With one-shot HSE06 on r2SCAN+rVV10 orbitals and geometries, we obtain for a free-standing (-101) slab of monoclinic (P21/c) ZrO2 with 8 cation layers (uncapped, biaxial strain: -3%) (remark: not checked against measurements; the k-mesh can miss a band edge) an ionisation energy (mean of both faces) of 7.33 eV, an electron affinity (mean of both faces) of 2.02 eV and a computed band gap (counting any surface states) of 5.31 eV.

With r2SCAN+rVV10, we obtain for an isolated GaN(11-20) slab of 5 cation planes built from the P6_3mc wurtzite phase (pristine surface) (remark: the same calculation in HSE06 missed its lab check; the k-mesh can miss a band edge) an ionisation energy (from the bulk band edge, mean of both faces) of 6.20 eV.

Calculations on a free-standing (111) film of 5 cation layers cut from monoclinic (P21/c) HfO2 (with 3 NH3 taken up on each face per 49 Å² cell) with one-shot HSE06 on r2SCAN+rVV10 orbitals and geometries (remark: this method missed its lab check; sensitive to the arrangement of H; the k-mesh can miss a band edge) yield an ionisation energy (from the bulk band edge, mean of both faces) of 5.21 eV.

Calculations on a free-standing slab model of the anatase (I41/amd) TiO2 (112) surface containing 3 cation layers (pristine surface) with one-shot HSE06 on r2SCAN+rVV10 orbitals and geometries (remark: not checked against measurements; the k-mesh can miss a band edge) yield an ionisation energy (mean of both faces) of 8.97 eV.

With r2SCAN+rVV10, we obtain for the 6-cation-layer α-Al2O3(11-20) slab (corundum, R-3c) in vacuum (pristine surface, indexed using lattice parameters 4.8, 4.8 and 13.0 Å) (remark: the same calculation in HSE06 missed its lab check; the k-mesh can miss a band edge) an ionisation energy (from the bulk band edge, mean of both faces) of 8.83 eV.

With one-shot HSE06 on r2SCAN+rVV10 orbitals and geometries, we obtain for a substrate-free (-201) film of beta-Ga2O3 (C2/m) made up of 6 cationic layers (indexed using lattice parameters 12.2, 3.0 and 5.8 Å, 2×1 simulation cell, 2 HCl per 45 Å² added to each of the two surfaces) (remark: not checked against measurements; sensitive to the arrangement of H; the k-mesh can miss a band edge) an ionisation energy (mean of both faces) of 8.21 eV, an electron affinity (mean of both faces) of 5.07 eV and a computed band gap (counting any surface states) of 3.14 eV.

With HSE06 on r2SCAN+rVV10 geometries, we obtain for a freestanding Hf0.5Zr0.5O2 membrane with (101) faces and 8 cation layers, derived from the polar oIII polymorph (Pca2_1) (polarization along c, alternating Hf and Zr planes, 1 O replaced by NH per 37 Å² cell on each surface) (remark: not checked against measurements; sensitive to the arrangement of H; the k-mesh can miss a band edge) an ionisation energy (polarization's positive face) of 5.22 eV, an ionisation energy (polarization's negative face) of 6.91 eV, an electron affinity (polarization's positive face) of 1.36 eV, an electron affinity (polarization's negative face) of 3.05 eV and a computed band gap (counting any surface states) of 3.86 eV.

With one-shot HSE06 on r2SCAN+rVV10 orbitals and geometries, we obtain for a free-standing (100) film of 6 cation layers cut from cubic (fluorite, Fm-3m) CeO2 (with 2 H2O taken up on each face per 29 Å² cell) (remark: this method missed its lab check; sensitive to the arrangement of H; the k-mesh can miss a band edge) an ionisation energy (from the bulk band edge, mean of both faces) of 6.85 eV.

Calculations on a free-standing (-111) slab of monoclinic (P21/c) ZrO2 with 6 cation layers (bare, doped with 1 Si for Zr per 44 Å² cell, dopants in the second cation layer) with one-shot HSE06 on r2SCAN+rVV10 orbitals and geometries (remark: not checked against measurements; the k-mesh can miss a band edge) yield an ionisation energy (face near the dopants) of 7.45 eV, an ionisation energy (far face) of 7.59 eV, an electron affinity (face near the dopants) of 2.35 eV, an electron affinity (far face) of 2.49 eV and a computed band gap (counting any surface states) of 5.10 eV.

Calculations on a free-standing (101) film of 6 cation layers cut from tetragonal (P42/nmc) Hf0.5Zr0.5O2 (indexed on a 3.6 × 3.6 × 5.2 Å cell, Hf and Zr in alternate planes, bare, doped with 1 Si for Hf per 45 Å² cell, dopants in the second cation layer) with r2SCAN+rVV10 (remark: not checked against measurements; the k-mesh can miss a band edge) yield an ionisation energy (face near the dopants) of 7.30 eV, an ionisation energy (far face) of 7.15 eV, an electron affinity (face near the dopants) of 2.97 eV, an electron affinity (far face) of 2.82 eV and a computed band gap (counting any surface states) of 4.33 eV.

With r2SCAN+rVV10, we obtain for a free-standing (100) film of 6 cation layers cut from α-PbO2-type (Pbcn) SnO2 (indexed on a 4.7 × 5.7 × 5.2 Å cell, with 2 HF taken up on each face per 30 Å² cell) (remark: not checked against measurements; sensitive to the arrangement of H; the k-mesh can miss a band edge) an ionisation energy (mean of both faces) of 8.66 eV, an electron affinity (mean of both faces) of 6.11 eV and a computed band gap (counting any surface states) of 2.55 eV.